* monoclinic BiSc3S6 [P21/m, No. 11]: HSE06 + SOC Seebeck coefficient α (undoped, direction of maximum σ, T = 900 K) 238 μV K⁻¹
* rhombohedral Sr7CaIr2O12 [R32, No. 155]: DFT (r2SCAN) Ir spin moment magnitude (with SOC) 0.11 μ_B, total spin moment (SOC included) 0.41 μB per formula unit
* monoclinic C4H7NO4 [P21, No. 4]: r2SCAN+rVV10 rms displacement of C along the a axis at 298 K 0.138 Å, u_rms(C) along b at 298 K 0.124 Å, root-mean-square displacement of carbon along the c axis at 298 K 0.095 Å, rms displacement of H along the a axis at 298 K 0.197 Å, u_rms(H) along b at 298 K 0.185 Å, root-mean-square displacement of hydrogen along the c axis at 298 K 0.161 Å
* monoclinic Mg2MnTe3 [Cc, No. 9]: DFT (r2SCAN) lowest magnon velocity 0.10 km s⁻¹
* tetragonal FeNi9Sn2 [P4/mmm, No. 123]: r2SCAN + SOC magnetic anisotropy constant K -0.027 MJ/m³, E_MCA -0.0041 meV per magnetic atom
* La2Ni16Zn [R3m]: r2SCAN + SOC magnetic anisotropy constant K 1.14 MJ/m³, E_MCA 0.11 meV per magnetic atom, magnetocrystalline anisotropy field μ₀H_A 8.5 T, magnetic hardness parameter 3.55, upper limit of the energy product 23 kJ/m³
* amorphous silicon lanthanum aluminum oxide (Si0.67La0.26Al0.07O1.835): r2SCAN+U with HSE06's shift (remark: a learned potential made the glass) calculated Eg (Tauc) 6.407 eV, n(633 nm) 1.654
* SnSe/PbI2 heterobilayer: r2SCAN+rVV10 with HSE06 band edges conduction band offset (top layer relative to the bottom layer) 1.150 eV